DFT results

Q: What does r²SCAN+rVV10 give for one Nb atom on suspended single-layer 1H-MoSe2 with a vacancy cluster of one Mo plus three nearest-neighbour Se atoms, cut from the top face (at the first-order saddle point of the penetration path)?
A: The sheet deformation energy is 1.30 eV.

Task: estimate the r²SCAN+rVV10 result for one Zr atom on free-standing monolayer InSe with one Se vacancy in the upper face (at the transition state for passing through).
Answer: sheet deformation energy 2.85 eV

Task: estimate the r²SCAN+rVV10 result for a single He atom on free-standing monolayer 1H-MoS2 with O substituting one S in the top layer (at the TS for diffusion through the layer).
Answer: deformation energy E_def of the sheet 1.23 eV, total m_spin 0.00 μ_B, max. antiparallel local moment (PAW sphere, absolute value) 0.64 μ_B and largest site-projected magnetic moment, absolute value within its PAW sphere 0.67 μ_B

Q: What does r²SCAN+rVV10 give for one Mg atom on free-standing pristine monolayer GaS (at the transition state for passing through) (remark: the highest hop lies on one face, not in the crossing)?
A: The sheet deformation energy is 3.24 eV.

Task: estimate the r²SCAN+rVV10 result for a single H atom on free-standing monolayer 1H-MoS2 with O substituting one S in the top layer (at the TS for diffusion through the layer).
Answer: deformation energy E_def of the sheet 0.45 eV and total m_spin 1 μ_B

Q: What does r²SCAN+rVV10 give for one Sc atom on free-standing monolayer 1T-PtSe2 with one Pt vacancy (at the transition state for passing through)?
A: The sheet deformation energy is 1.97 eV.